Task: estimate the r²SCAN+rVV10 result for the reaction SiH4 → SiH3* + H* (dissociative adsorption) on pristine Co(0001) surface (0.84 nm² cell) (remark: not checked against measurements).
Answer: adsorption energy prior to reaction, negative for binding -2.01 eV, E(product) − E(separated reactants) -2.21 eV and reaction energy for the lowest-energy site found, from separated reactants to product -2.32 eV